At the r2SCAN level, RhTi3P2 (#115) shows a shear modulus of elasticity of 82.1 GPa, a modulus of elasticity in tension of 214 GPa, a Poisson's ratio ν of 0.31, a calculated density of 5.95 g/cc, an inverse volume compressibility of 183 GPa and a universal anisotropic index of 0.30.

At the r2SCAN level, Pt5FeAs (#123) shows a shear modulus of elasticity of 74.8 GPa, a modulus of elasticity in tension of 201 GPa, a Poisson's ratio ν of 0.35, a calculated density of 16.8 g/cc, an inverse volume compressibility of 217 GPa and a universal anisotropic index of 0.45.

At the r2SCAN level, PtCuTeO6 (#15) shows a shear modulus of elasticity of 50.4 GPa, a modulus of elasticity in tension of 134 GPa, a Poisson's ratio ν of 0.33, a calculated density of 7.87 g/cc, an inverse volume compressibility of 106 GPa and a universal anisotropic index of 3.6.

According to r2SCAN, Sc5Rh4Pt (P4/mmm) has a shear modulus of elasticity of 49.2 GPa, a modulus of elasticity in tension of 133 GPa, a Poisson's ratio ν of 0.35, a calculated density of 8.23 g/cc, an inverse volume compressibility of 151 GPa and a universal anisotropic index of 0.20.

According to r2SCAN, PtY5S4 (#139) has a shear modulus of elasticity of 46.1 GPa, a modulus of elasticity in tension of 118 GPa, a Poisson's ratio ν of 0.28, a calculated density of 5.81 g/cc, an inverse volume compressibility of 87.7 GPa and a universal anisotropic index of 1.0.

At the r2SCAN+rVV10 level, C14H22CoN4O10 (#2) shows a shear modulus of elasticity of 7.8 GPa, a modulus of elasticity in tension of 20.5 GPa, a Poisson's ratio ν of 0.31, a calculated density of 1.74 g/cc, an inverse volume compressibility of 16.8 GPa and a universal anisotropic index of 1.9.

According to r2SCAN, Y4Se3S (Pm-3m) has a shear modulus of elasticity of 38.8 GPa, a modulus of elasticity in tension of 102 GPa, a Poisson's ratio ν of 0.31, a calculated density of 5.58 g/cc, an inverse volume compressibility of 87.8 GPa and a universal anisotropic index of 4.0.

At the r2SCAN level, Pd3Ta2 (#139) shows a shear modulus of elasticity of 72.8 GPa, a modulus of elasticity in tension of 195 GPa, a Poisson's ratio ν of 0.34, a calculated density of 14.3 g/cc, an inverse volume compressibility of 206 GPa and a universal anisotropic index of 1.5.

According to r2SCAN, ZnMg4Ba5 (#123) has a shear modulus of elasticity of 12.0 GPa, a modulus of elasticity in tension of 29.3 GPa, a Poisson's ratio ν of 0.22, a calculated density of 3.51 g/cc, an inverse volume compressibility of 17.6 GPa and a universal anisotropic index of 1.2.

According to r2SCAN, In2AgY2 (#38) has a shear modulus of elasticity of 33.9 GPa, a modulus of elasticity in tension of 86.9 GPa, a Poisson's ratio ν of 0.28, a calculated density of 6.93 g/cc, an inverse volume compressibility of 64.9 GPa and a universal anisotropic index of 0.39.

According to r2SCAN, Zn2MgO3 (#71) has a shear modulus of elasticity of 89.6 GPa, a modulus of elasticity in tension of 231 GPa, a Poisson's ratio ν of 0.29, a calculated density of 5.87 g/cc, an inverse volume compressibility of 184 GPa and a universal anisotropic index of 0.43.

According to r2SCAN, Ga4Pd5Sr2 (#69) has a shear modulus of elasticity of 35.1 GPa, a modulus of elasticity in tension of 92.9 GPa, a Poisson's ratio ν of 0.32, a calculated density of 7.55 g/cc, an inverse volume compressibility of 84.1 GPa and a universal anisotropic index of 0.50.

According to r2SCAN, Ag5IrSc6 (#71) has a shear modulus of elasticity of 33.2 GPa, a modulus of elasticity in tension of 89.5 GPa, a Poisson's ratio ν of 0.35, a calculated density of 7.18 g/cc, an inverse volume compressibility of 98.0 GPa and a universal anisotropic index of 0.58.

According to r2SCAN, V4SiAs2 (#140) has a shear modulus of elasticity of 92.3 GPa, a modulus of elasticity in tension of 216 GPa, a Poisson's ratio ν of 0.17, a calculated density of 6.15 g/cc, an inverse volume compressibility of 110 GPa and a universal anisotropic index of 0.18.

According to r2SCAN, ZnPd5Si (#123) has a shear modulus of elasticity of 53.9 GPa, a modulus of elasticity in tension of 146 GPa, a Poisson's ratio ν of 0.36, a calculated density of 9.98 g/cc, an inverse volume compressibility of 171 GPa and a universal anisotropic index of 0.40.

According to r2SCAN+U, Co2BaSi2O7 (#15) has a shear modulus of elasticity of 37.4 GPa, a modulus of elasticity in tension of 94.3 GPa, a Poisson's ratio ν of 0.26, a calculated density of 4.41 g/cc, an inverse volume compressibility of 63.0 GPa and a universal anisotropic index of 0.45.

At the r2SCAN level, AlZn2Nb (#123) shows a shear modulus of elasticity of 92.8 GPa, a modulus of elasticity in tension of 227 GPa, a Poisson's ratio ν of 0.22, a calculated density of 6.93 g/cc, an inverse volume compressibility of 137 GPa and a universal anisotropic index of 0.05.

At the r2SCAN level, Ga2FeMn (#47) shows a shear modulus of elasticity of 68.7 GPa, a modulus of elasticity in tension of 173 GPa, a Poisson's ratio ν of 0.26, a calculated density of 7.72 g/cc, an inverse volume compressibility of 121 GPa and a universal anisotropic index of 0.53.

At the r2SCAN+U level, BaVO3 (Cm) shows a shear modulus of elasticity of 56.7 GPa, a modulus of elasticity in tension of 146 GPa, a Poisson's ratio ν of 0.29, a calculated density of 5.88 g/cc, an inverse volume compressibility of 116 GPa and a universal anisotropic index of 0.68.

At the r2SCAN level, Sn3Pt2PdLa2Ca (#38) shows a shear modulus of elasticity of 43.7 GPa, a modulus of elasticity in tension of 113 GPa, a Poisson's ratio ν of 0.29, a calculated density of 9.26 g/cc, an inverse volume compressibility of 91.5 GPa and a universal anisotropic index of 0.11.

According to r2SCAN, Ti4AlSiN2 (P-6m2) has a shear modulus of elasticity of 127 GPa, a modulus of elasticity in tension of 307 GPa, a Poisson's ratio ν of 0.21, a calculated density of 4.50 g/cc, an inverse volume compressibility of 178 GPa and a universal anisotropic index of 0.11.

According to r2SCAN, Ag2SmSi2 (#139) has a shear modulus of elasticity of 61.7 GPa, a modulus of elasticity in tension of 155 GPa, a Poisson's ratio ν of 0.25, a calculated density of 7.48 g/cc, an inverse volume compressibility of 105 GPa and a universal anisotropic index of 0.15.

At the r2SCAN level, ZrInSr2O6 (#14) shows a shear modulus of elasticity of 57.7 GPa, a modulus of elasticity in tension of 151 GPa, a Poisson's ratio ν of 0.31, a calculated density of 5.64 g/cc, an inverse volume compressibility of 133 GPa and a universal anisotropic index of 0.12.

According to r2SCAN, Pt6Ca3SiB2 (#166) has a shear modulus of elasticity of 69.4 GPa, a modulus of elasticity in tension of 180 GPa, a Poisson's ratio ν of 0.30, a calculated density of 11.6 g/cc, an inverse volume compressibility of 149 GPa and a universal anisotropic index of 0.34.